At the DFT (PBE) level, tungsten trisulfide [No. 191] shows a single-crystal elastic constant C33 of 198.5 GPa, a single-crystal elastic constant C44 of 18.05 GPa, a Poisson's ratio (Voigt–Reuss–Hill average) of 0.272, a longitudinal sound velocity v_l (polycrystalline) of 5.501 km s⁻¹, an isotropic aggregate V_S of 3.080 km s⁻¹ and a Debye temperature from elastic wave velocities of 336.1 K.